Relaxed structures from a DFT study of an O vacancy near the interface of orthorhombic HfO2(100) on amorphous SiO2

They can include metastable forms and reference structures, such as a clean host or a free molecule. Learned potentials proposed many of the starting structures, and made any amorphous part.

A periodic cell (Hf50O173Si37, charge -2), relaxed in r2SCAN:
260
Lattice="11.2608 0 0 0.0512 11.2991 0 0 0 25.829" pbc="T T T"
O 11.162 10.214 0.012
O 6.714 1.065 0.149
O 2.894 6.007 0.146
O 4.957 7.616 0.198
O 7.251 8.848 0.244
O 9.281 1.909 0.294
O 0.368 6.773 0.303
O 4.867 4.138 0.407
O 2.447 10.913 0.378
Hf 2.401 1.833 0.963
Hf 9.077 4.117 0.969
Hf 1.111 4.978 1.008
Hf 3.555 9.302 1.103
Hf 11.252 8.577 1.185
Hf 4.624 5.862 1.307
Hf 6.817 10.674 1.269
Hf 10.423 0.616 1.447
Hf 5.87 2.789 1.367
Hf 8.196 7.375 1.392
O 8.767 10.711 1.728
O 4.226 1.583 1.774
O 10.874 3.673 1.834
O 6.571 6.174 1.856
O 1.855 8.42 1.871
O 0.955 1.079 2.44
O 7.67 3.301 2.424
O 2.01 3.37 2.437
O 5.305 10.022 2.368
O 9.883 7.899 2.531
O 3.158 5.541 2.617
O 8.871 5.581 2.553
O 4.145 7.843 2.611
O 6.455 0.988 2.734
O 11.008 10.184 2.658
O 0.699 6.119 2.926
O 5.279 4.006 3.004
O 7.48 8.64 2.958
O 3.024 10.651 2.998
O 9.764 1.601 3.118
Hf 4.608 0.475 3.628
Hf 0.253 2.844 3.623
Hf 2.413 7.292 3.61
Hf 7.05 5.092 3.653
Hf 9.261 9.648 3.723
Hf 5.642 8.522 3.946
Hf 3.418 4.043 4.007
Hf 10.241 6.312 4.035
Hf 1.269 10.834 3.974
Hf 7.9 1.763 4.064
O 3.503 1.948 4.437
O 5.735 6.446 4.409
O 10.315 4.243 4.499
O 1.253 8.75 4.492
O 8.058 10.999 4.537
O 0.541 1.294 5
O 7.255 3.542 5.045
O 9.583 8.104 5.026
O 5.057 10.269 4.974
O 2.721 5.786 5.085
O 1.676 3.531 5.202
O 8.415 5.835 5.168
O 3.896 8.026 5.196
O 10.702 10.369 5.24
O 6.196 1.234 5.372
O 9.168 2.039 5.715
O 4.612 4.189 5.712
O 0.167 6.509 5.723
O 6.872 8.685 5.657
O 2.474 11.056 5.691
Hf 4.522 6.282 6.234
Hf 2.326 1.81 6.269
Hf 9.067 4.084 6.253
Hf 0.044 8.604 6.255
Hf 6.885 10.7 6.368
Hf 10.383 0.695 6.585
Hf 3.611 9.615 6.564
Hf 5.845 2.844 6.679
Hf 1.333 5.109 6.662
Hf 7.974 7.352 6.795
O 6.356 6.034 6.993
O 10.928 3.887 7.121
O 1.902 8.477 7.111
O 8.748 10.96 7.132
O 4.114 1.716 7.181
O 0.882 1.141 7.591
O 5.268 10.258 7.557
O 7.621 3.408 7.694
O 3.127 5.637 7.668
O 8.881 5.55 7.733
O 9.819 7.973 7.66
O 4.292 7.912 7.796
O 11.04 10.186 7.778
O 2.003 3.381 7.921
O 6.51 1.117 8.002
O 7.421 9.137 8.089
O 0.734 6.239 8.339
O 9.767 1.752 8.442
O 5.223 3.91 8.413
O 3.037 10.744 8.359
Hf 2.505 7.394 8.846
Hf 9.22 9.835 8.826
Hf 4.722 0.575 8.92
Hf 0.19 2.897 8.936
Hf 6.97 5.29 8.857
Hf 1.227 10.805 9.131
Hf 10.102 6.451 9.153
Hf 5.788 8.52 9.219
Hf 7.902 1.94 9.336
Hf 3.446 4.012 9.323
O 1.213 8.736 9.641
O 5.53 6.47 9.664
O 10.292 4.33 9.835
O 3.522 1.925 9.957
O 0.629 1.233 10.101
O 2.689 5.804 10.235
O 9.523 8.213 10.207
O 5.168 10.369 10.194
O 10.664 10.374 10.317
O 7.255 3.726 10.431
O 8.425 5.941 10.416
O 3.84 8.15 10.513
O 6.197 1.417 10.611
O 1.593 3.527 10.624
O 6.988 8.872 10.9
O 11.231 6.576 10.998
O 4.588 4.245 11.085
O 2.274 10.824 11.106
O 9.086 2.203 11.155
Hf 4.42 6.359 11.416
Hf 0.116 8.657 11.39
Hf 2.18 1.575 11.478
Hf 9.008 4.259 11.479
Hf 9.95 0.436 11.627
Hf 6.678 10.893 11.607
Hf 1.202 5.273 11.803
Hf 8.236 7.54 11.806
Hf 5.912 3.037 12.07
O 6.362 6.338 12.118
Hf 3.342 9.444 12.228
O 1.787 8.22 12.298
O 10.815 3.989 12.506
O 8.442 10.959 12.46
O 0.305 1.488 12.606
O 2.974 5.796 12.806
O 3.483 1.071 12.94
O 9.887 8.155 12.876
O 10.978 10.302 12.898
O 8.765 5.796 12.979
O 5.133 10.358 13.033
O 6.106 1.249 13.108
O 4.599 7.714 13.142
O 1.913 3.294 13.246
O 7.46 3.78 13.237
Si 0.305 2.882 13.389
Si 6.09 7.21 13.522
O 7.27 8.265 13.503
O 4.582 3.439 13.613
Si 4.785 0.521 13.735
O 0.77 5.851 13.757
Si 10.33 9.275 13.977
Si 7.799 5.141 14.121
O 2.734 9.861 14.134
Si 2.253 6.117 14.288
Si 3.18 3.523 14.355
O 6.474 6.009 14.595
O 0.322 8.743 14.838
O 11.02 2.711 14.859
Si 1.91 8.928 15.132
O 9.195 9.62 15.094
O 2.876 4.892 15.158
O 2.539 7.431 15.165
O 4.76 0.677 15.376
O 2.853 2.365 15.46
O 8.683 4.981 15.473
O 0.412 0.31 15.946
Si 11.061 1.779 16.168
Si 4.101 1.834 16.327
O 9.508 7.362 16.419
O 5.053 3.16 16.511
O 9.511 1.568 16.591
Si 9.217 8.955 16.58
Si 9.405 5.774 16.687
O 1.851 9.529 16.67
O 10.805 5.023 17.027
Si 0.611 10.465 17.109
O 0.583 2.633 17.299
O 7.497 3.1 17.28
O 7.792 9.161 17.392
O 10.454 9.679 17.369
Si 6.034 3.598 17.711
O 3.687 1.406 17.85
Si 8.687 2.186 17.829
Si 11.078 3.819 18.089
O 6.092 5.175 18.115
O 8.639 5.58 18.087
O 0.938 11.297 18.47
O 8.028 0.979 18.665
O 9.724 3.109 18.68
Si 7.082 8.918 18.855
O 5.568 2.773 19.021
Si 7.338 5.815 18.971
O 5.468 9.067 19.148
Si 4.263 1.867 19.312
O 0.709 4.329 19.309
O 7.312 7.386 19.265
O 1.304 6.904 19.665
O 7.803 9.941 19.881
Si 0.358 10.948 19.935
Si 8.436 0.097 19.95
O 10.066 11.272 20.014
O 4.733 0.558 20.111
O 0.56 9.367 20.064
Si 1.191 5.437 20.348
O 3.305 2.673 20.366
O 7.475 5.067 20.39
O 3.097 8.737 20.401
Si 1.563 8.234 20.561
Si 4.708 8.793 20.581
O 2.659 5.109 20.906
O 1.009 0.483 21.108
O 5.098 4.357 21.19
O 7.986 0.888 21.259
O 5.216 7.437 21.309
Si 3.585 3.909 21.421
O 0.199 5.515 21.628
Si 4.702 0.196 21.695
Si 6.601 4.626 21.673
O 5.098 9.928 21.674
O 1.077 7.931 22.078
O 7.256 3.273 22.237
O 3.27 0.44 22.334
Si 7.25 1.68 22.423
Si 1.702 0.687 22.542
O 5.747 1.1 22.529
O 6.522 5.782 22.804
Si 0.469 6.602 22.813
Si 5.476 7.025 22.864
O 3.394 3.676 23.015
O 1.409 2.168 23.125
O 4.092 6.676 23.597
O 1.239 10.903 23.638
O 10.367 6.738 23.654
O 6.175 8.229 23.709
O 8.095 1.408 23.774
O 1.641 6.189 23.82
Si 2.525 2.862 24.134
Si 2.84 6.947 24.637
O 3.316 1.727 24.936
O 2.672 8.477 25.114
Si 5.869 8.674 25.223
Si 1.145 11.068 25.233
Si 7.906 1.92 25.276
Si 10.16 6.419 25.255
O 1.891 3.582 25.493
O 10.654 4.783 25.523
O 7.412 3.419 25.613
O 5.192 10.095 25.598
O 0.587 1.236 25.745
O 8.604 5.876 25.78
O 9.653 7.966 25.82

A periodic cell (Hf50O173Si37, charge -2), relaxed in r2SCAN:
260
Lattice="11.2608 0 0 0.0512 11.2991 0 0 0 25.829" pbc="T T T"
O 9.651 7.951 0.009
O 11.168 10.192 0.022
O 6.712 1.046 0.136
O 2.887 5.989 0.146
O 4.945 7.608 0.215
O 9.279 1.874 0.281
O 0.361 6.75 0.314
O 7.245 8.823 0.262
O 4.864 4.118 0.406
O 2.449 10.894 0.383
Hf 2.398 1.814 0.965
Hf 9.084 4.091 0.956
Hf 1.105 4.949 1.002
Hf 3.55 9.285 1.121
Hf 11.257 8.554 1.198
Hf 4.62 5.843 1.302
Hf 6.812 10.663 1.27
Hf 10.427 0.587 1.443
Hf 5.873 2.766 1.354
Hf 8.199 7.351 1.404
O 8.763 10.682 1.736
O 4.226 1.561 1.774
O 10.879 3.646 1.832
O 6.565 6.149 1.856
O 1.86 8.387 1.881
O 0.957 1.051 2.446
O 7.673 3.28 2.4
O 2.022 3.35 2.436
O 5.313 10.008 2.389
O 8.871 5.552 2.549
O 9.895 7.867 2.548
O 3.184 5.524 2.637
O 4.151 7.833 2.641
O 6.46 0.975 2.719
O 10.998 10.163 2.668
O 0.718 6.071 2.924
O 5.285 3.974 3.009
O 7.481 8.605 2.976
O 3.017 10.63 3.007
O 9.769 1.586 3.106
Hf 4.598 0.47 3.616
Hf 0.271 2.796 3.627
Hf 7.045 5.06 3.642
Hf 2.421 7.27 3.635
Hf 9.249 9.623 3.723
Hf 7.924 1.763 4.026
Hf 3.427 4.024 4.024
Hf 10.271 6.247 4.024
Hf 5.64 8.515 3.969
Hf 1.264 10.794 4
O 3.488 1.924 4.447
O 5.795 6.455 4.446
O 10.301 4.174 4.495
O 1.233 8.713 4.485
O 8.067 11.009 4.523
O 0.505 1.243 5.02
O 7.267 3.508 5.021
O 9.526 8.037 5.027
O 5.04 10.27 4.999
O 2.746 5.766 5.099
O 1.674 3.494 5.199
O 8.439 5.759 5.157
O 3.916 8.014 5.229
O 6.147 1.242 5.3
O 10.659 10.304 5.25
O 9.115 1.953 5.748
O 4.644 4.19 5.718
O 0.186 6.465 5.7
O 6.912 8.751 5.674
O 2.46 11.002 5.714
Hf 2.296 1.752 6.286
Hf 9.066 4.022 6.272
Hf 4.554 6.298 6.29
Hf 0.05 8.578 6.298
Hf 6.809 10.812 6.291
Hf 8.083 7.349 6.585
Hf 3.652 9.598 6.634
Hf 10.302 0.565 6.657
Hf 5.812 2.799 6.666
Hf 1.366 5.072 6.651
O 6.409 6.091 7.031
O 10.906 3.905 7.133
O 1.911 8.477 7.113
O 4.108 1.639 7.176
O 8.595 10.717 7.228
O 0.829 1.095 7.591
O 9.857 7.859 7.579
O 5.375 10.224 7.618
O 7.597 3.374 7.658
O 3.155 5.591 7.666
O 8.765 5.587 7.749
O 4.296 7.906 7.826
O 10.986 10.136 7.802
O 1.992 3.332 7.9
O 6.501 1.11 7.995
O 0.777 6.194 8.31
O 7.444 8.324 8.319
O 9.729 1.727 8.397
O 5.231 3.808 8.412
O 3.046 10.705 8.388
Hf 6.911 5.1 8.83
Hf 0.181 2.838 8.926
Hf 2.517 7.37 8.858
Hf 4.736 0.525 8.977
Hf 8.978 9.718 9.037
Hf 10.176 6.354 9.102
Hf 1.18 10.72 9.139
Hf 3.433 3.981 9.347
Hf 7.918 1.88 9.387
O 5.504 6.321 9.54
Hf 5.724 8.512 9.457
O 1.185 8.694 9.633
O 10.255 4.303 9.768
O 3.503 1.881 9.929
O 0.558 1.164 10.107
O 9.603 8.03 10.13
O 2.711 5.763 10.222
O 8.301 5.92 10.264
O 5.116 10.324 10.35
O 7.241 3.682 10.426
O 3.755 8.116 10.448
O 10.58 10.28 10.353
O 1.577 3.482 10.575
O 7.566 9.419 10.586
O 6.184 1.393 10.657
O 11.263 6.487 10.965
O 9.135 2.248 11.124
O 4.581 4.185 11.071
O 2.279 10.813 11.102
Hf 9.008 4.305 11.441
Hf 4.517 6.381 11.369
Hf 0.059 8.57 11.399
Hf 2.169 1.528 11.464
Hf 9.995 0.461 11.63
Hf 8.003 7.573 11.572
Hf 6.71 10.964 11.732
Hf 1.27 5.251 11.799
Hf 5.917 3.101 12.158
Hf 3.361 9.416 12.225
O 6.327 6.121 12.269
O 1.771 8.23 12.281
O 10.816 4.016 12.46
O 0.334 1.526 12.611
O 8.445 11.227 12.577
O 3.016 5.841 12.78
O 9.741 8.26 12.765
O 8.788 5.886 12.858
O 10.959 10.348 12.91
O 3.452 1.16 12.959
O 5.099 10.431 13.09
O 6.059 1.336 13.194
O 1.911 3.379 13.231
O 4.574 7.726 13.166
O 7.124 8.419 13.209
O 7.511 3.851 13.259
Si 0.309 2.934 13.368
Si 6.078 7.25 13.5
O 4.586 3.527 13.66
O 0.79 5.89 13.713
Si 4.728 0.585 13.776
Si 10.235 9.301 13.917
Si 7.882 5.264 14.066
O 2.663 9.907 14.082
Si 2.268 6.189 14.246
Si 3.161 3.605 14.361
O 6.665 6.239 14.67
O 11.022 2.79 14.839
O 0.232 8.742 14.779
O 2.497 7.502 15.135
Si 1.819 8.974 15.071
O 9.101 9.611 15.055
O 2.872 4.979 15.155
O 4.676 0.723 15.415
O 8.8 5.044 15.394
O 2.805 2.449 15.462
O 0.374 0.38 15.921
Si 11.035 1.852 16.14
Si 4.029 1.896 16.348
O 4.999 3.204 16.541
O 9.513 7.411 16.454
O 9.48 1.66 16.551
Si 9.169 8.994 16.557
O 1.763 9.575 16.612
Si 9.417 5.819 16.673
O 10.812 5.091 17.082
Si 0.552 10.527 17.075
O 0.559 2.679 17.291
O 7.456 3.137 17.291
O 10.379 9.771 17.333
O 7.739 9.179 17.369
Si 5.993 3.622 17.734
Si 8.668 2.235 17.812
O 3.608 1.464 17.868
O 8.573 5.586 18.022
Si 11.067 3.854 18.104
O 6.035 5.195 18.153
O 0.842 0.031 18.451
O 8.051 0.996 18.634
O 9.702 3.15 18.678
Si 7.058 8.931 18.84
O 5.542 2.769 19.035
Si 7.314 5.835 18.959
O 5.445 9.062 19.146
Si 4.222 1.882 19.323
O 0.712 4.319 19.336
O 7.314 7.405 19.264
O 1.309 6.901 19.672
Si 8.428 0.115 19.927
O 7.779 9.966 19.854
Si 0.345 10.95 19.92
O 0.56 9.368 20.022
O 10.055 11.267 20.046
O 4.681 0.553 20.098
O 3.289 2.683 20.4
O 7.472 5.085 20.379
Si 1.19 5.439 20.362
O 3.087 8.749 20.423
Si 1.551 8.241 20.555
Si 4.699 8.798 20.584
O 2.654 5.122 20.939
O 1.018 0.462 21.1
O 7.96 0.916 21.223
O 5.096 4.367 21.205
O 5.203 7.443 21.317
Si 3.583 3.921 21.443
O 0.188 5.526 21.634
Si 4.692 0.199 21.683
Si 6.605 4.641 21.666
O 5.114 9.937 21.667
O 1.044 7.952 22.071
O 7.263 3.291 22.236
O 3.269 0.415 22.352
Si 7.239 1.696 22.401
Si 1.7 0.667 22.539
O 5.73 1.128 22.501
O 6.528 5.794 22.802
Si 0.456 6.619 22.812
Si 5.471 7.027 22.868
O 3.395 3.677 23.037
O 1.413 2.149 23.126
O 4.093 6.67 23.61
O 1.231 10.886 23.639
O 10.358 6.742 23.664
O 6.164 8.23 23.722
O 8.081 1.398 23.751
O 1.633 6.207 23.815
Si 2.527 2.842 24.136
Si 2.836 6.94 24.643
O 3.319 1.71 24.944
O 2.667 8.468 25.13
Si 5.864 8.661 25.238
Si 1.149 11.045 25.234
Si 7.906 1.898 25.258
Si 10.158 6.406 25.259
O 1.887 3.559 25.494
O 10.654 4.764 25.513
O 7.417 3.398 25.601
O 5.192 10.083 25.619
O 0.589 1.213 25.749
O 8.605 5.859 25.784

A periodic cell (Hf50O173Si37, charge +2), relaxed in HSE06:
260
Lattice="11.2608 0 0 0.0512 11.2991 0 0 0 25.829" pbc="T T T"
O 9.636 7.941 0.011
O 2.861 5.992 0.143
O 11.155 10.208 0.052
O 6.716 1.041 0.173
O 4.935 7.63 0.202
O 9.267 1.871 0.307
O 0.329 6.73 0.324
O 7.235 8.818 0.274
O 2.439 10.892 0.395
O 4.85 4.097 0.47
Hf 2.41 1.803 0.943
Hf 9.082 4.074 0.946
Hf 1.079 4.923 0.94
Hf 3.536 9.251 1.05
Hf 4.61 5.862 1.25
Hf 11.247 8.542 1.176
Hf 6.803 10.647 1.271
Hf 10.422 0.577 1.441
Hf 5.886 2.746 1.373
Hf 8.19 7.337 1.39
O 4.224 1.555 1.817
O 8.754 10.672 1.786
O 10.872 3.66 1.863
O 6.545 6.134 1.879
O 1.848 8.396 1.901
O 7.682 3.279 2.441
O 5.316 10.03 2.43
O 0.941 1.051 2.475
O 2.026 3.347 2.46
O 9.887 7.864 2.545
O 8.862 5.546 2.566
O 4.159 7.847 2.621
O 3.254 5.528 2.663
O 10.997 10.149 2.685
O 6.479 0.969 2.754
O 0.742 6.076 2.943
O 7.477 8.6 2.991
O 9.773 1.58 3.142
O 5.31 3.897 3.092
O 3.014 10.649 3.072
Hf 4.591 0.473 3.602
Hf 0.275 2.781 3.611
Hf 7.029 5.036 3.621
Hf 2.426 7.259 3.58
Hf 9.236 9.614 3.693
Hf 5.624 8.524 3.947
Hf 7.927 1.767 4.028
Hf 3.426 3.999 3.997
Hf 10.28 6.228 3.982
Hf 1.253 10.801 3.985
O 3.488 1.903 4.517
O 10.325 4.17 4.539
O 5.814 6.467 4.48
O 1.252 8.706 4.506
O 8.098 11.016 4.596
O 9.547 8.011 5.024
O 0.51 1.237 5.064
O 7.287 3.507 5.08
O 2.747 5.757 5.105
O 5.047 10.288 5.064
O 1.683 3.48 5.235
O 8.444 5.733 5.151
O 3.921 8.023 5.226
O 6.161 1.255 5.337
O 10.648 10.288 5.266
O 4.635 4.188 5.744
O 0.175 6.448 5.73
O 6.929 8.767 5.669
O 9.127 1.962 5.808
O 2.429 10.991 5.771
Hf 9.092 4.022 6.246
Hf 4.548 6.275 6.227
Hf 0.1 8.542 6.221
Hf 2.312 1.738 6.284
Hf 6.829 10.815 6.258
Hf 8.068 7.306 6.482
Hf 10.309 0.55 6.629
Hf 1.384 5.056 6.627
Hf 3.645 9.605 6.602
Hf 5.819 2.825 6.659
O 6.395 6.089 7.05
O 1.937 8.472 7.13
O 10.905 3.907 7.204
O 4.13 1.662 7.255
O 8.577 10.745 7.332
O 0.804 1.093 7.635
O 9.851 7.869 7.586
O 7.616 3.408 7.732
O 3.163 5.603 7.684
O 5.431 10.163 7.718
O 8.771 5.606 7.759
O 4.297 7.909 7.806
O 11.008 10.085 7.781
O 2.005 3.319 7.935
O 6.526 1.129 7.993
O 7.475 8.29 8.235
O 0.811 6.202 8.327
O 5.266 3.902 8.446
O 3.083 10.726 8.422
O 9.7 1.635 8.504
Hf 6.928 5.21 8.843
Hf 2.521 7.375 8.841
Hf 9.17 9.428 8.78
Hf 0.19 2.814 8.933
Hf 4.782 0.558 9.01
Hf 10.233 6.255 9.099
Hf 1.204 10.752 9.118
Hf 5.681 8.639 9.223
Hf 7.87 2.057 9.306
Hf 3.442 3.985 9.327
O 5.693 6.577 9.639
O 1.203 8.731 9.636
O 10.27 4.274 9.805
O 3.629 1.922 10.041
O 9.711 7.981 10.136
O 0.578 1.171 10.163
O 2.753 5.771 10.236
O 8.392 5.925 10.314
O 10.461 10.344 10.276
O 7.258 3.711 10.416
O 3.862 8.121 10.436
O 5.133 10.313 10.411
O 7.475 9.279 10.479
O 6.392 1.228 10.572
O 1.623 3.482 10.595
O 0.057 6.487 10.991
O 9.146 2.208 11.099
O 4.679 4.295 11.071
O 2.21 10.822 11.111
Hf 4.44 6.381 11.393
Hf 0.145 8.598 11.384
Hf 2.203 1.559 11.502
Hf 9.03 4.271 11.472
Hf 8.276 7.602 11.606
Hf 10.176 0.498 11.655
Hf 1.292 5.241 11.853
Hf 6.656 10.744 11.882
O 6.412 6.623 12.01
Hf 5.909 3.045 12.141
O 1.823 8.198 12.247
Hf 3.304 9.502 12.3
O 8.49 11.2 12.253
O 10.835 3.992 12.489
O 0.403 1.528 12.682
O 3.06 5.84 12.824
O 9.808 8.23 12.778
O 8.794 5.909 12.862
O 10.969 10.308 12.902
O 3.453 1.07 12.966
O 7.117 8.761 13.02
O 6.057 1.254 13.132
O 4.573 7.839 13.057
O 7.37 4.002 13.191
O 5.069 10.39 13.231
O 1.933 3.381 13.262
Si 0.336 2.942 13.444
Si 6.118 7.545 13.366
O 4.573 3.443 13.601
O 0.843 5.86 13.75
Si 4.73 0.583 13.841
Si 10.285 9.271 13.966
Si 7.825 5.366 14.061
O 2.603 9.905 14.114
Si 2.31 6.166 14.308
Si 3.194 3.572 14.401
O 6.655 6.47 14.471
O 0.27 8.668 14.765
O 10.982 2.762 14.865
O 9.116 9.58 15.039
O 2.557 7.499 15.147
Si 1.828 8.949 15.144
O 2.95 4.958 15.174
O 4.716 0.752 15.45
O 8.638 5.099 15.412
O 2.821 2.41 15.462
O 0.337 0.358 15.941
Si 10.99 1.825 16.186
Si 4.034 1.903 16.405
O 9.471 7.401 16.422
O 4.972 3.23 16.546
O 9.433 1.642 16.559
Si 9.139 8.98 16.581
O 1.738 9.562 16.648
Si 9.354 5.819 16.7
O 10.738 5.044 17.013
Si 0.526 10.523 17.117
O 0.525 2.673 17.298
O 7.42 3.132 17.281
O 10.366 9.742 17.32
O 7.711 9.177 17.361
Si 8.622 2.229 17.826
Si 5.973 3.639 17.752
O 3.601 1.455 17.894
Si 11.017 3.854 18.096
O 6.028 5.211 18.147
O 8.555 5.599 18.06
O 0.809 0.032 18.473
O 8.01 1.001 18.652
O 9.662 3.15 18.668
Si 7.024 8.941 18.849
O 5.508 2.79 19.038
Si 7.284 5.848 18.99
O 5.414 9.067 19.142
O 0.661 4.354 19.302
O 7.29 7.419 19.264
Si 4.209 1.888 19.355
O 1.275 6.907 19.664
O 7.75 9.975 19.848
Si 8.398 0.119 19.943
Si 0.307 10.944 19.945
O 0.525 9.365 20.024
O 10.023 11.27 20.042
O 4.682 0.57 20.126
Si 1.152 5.447 20.349
O 3.258 2.683 20.409
O 7.431 5.092 20.4
O 3.054 8.744 20.411
Si 1.522 8.24 20.549
Si 4.661 8.798 20.577
O 2.609 5.115 20.928
O 0.984 0.447 21.122
O 7.947 0.919 21.243
O 5.059 4.372 21.22
O 5.168 7.445 21.313
Si 3.546 3.928 21.437
O 0.155 5.525 21.626
Si 4.675 0.192 21.703
Si 6.567 4.638 21.684
O 5.067 9.926 21.67
O 1.023 7.947 22.069
O 7.216 3.287 22.259
O 3.251 0.424 22.369
Si 7.214 1.692 22.412
Si 1.681 0.65 22.545
O 5.722 1.093 22.537
O 6.487 5.793 22.82
Si 0.422 6.618 22.791
Si 5.448 7.035 22.853
O 3.35 3.683 23.034
O 1.386 2.117 23.161
O 4.072 6.701 23.623
O 10.332 6.73 23.664
O 6.156 8.235 23.712
O 1.224 10.869 23.657
O 8.065 1.405 23.767
O 1.589 6.215 23.823
Si 2.511 2.829 24.12
Si 2.802 6.935 24.621
O 3.32 1.725 24.961
Si 10.136 6.396 25.244
O 2.631 8.454 25.156
Si 5.87 8.668 25.215
Si 1.137 11.047 25.237
Si 7.897 1.89 25.264
O 1.872 3.54 25.495
O 10.632 4.747 25.512
O 7.404 3.382 25.648
O 5.198 10.082 25.639
O 0.586 1.208 25.782
O 8.598 5.848 25.804
